DFT results

monoclinic Mg₃BeO₄ (Cm) by PBE -> mean Be–neighbor distance (4 nearest neighbors) 1.779 Å, mean Mg–neighbor distance (4 nearest neighbors) 1.973 Å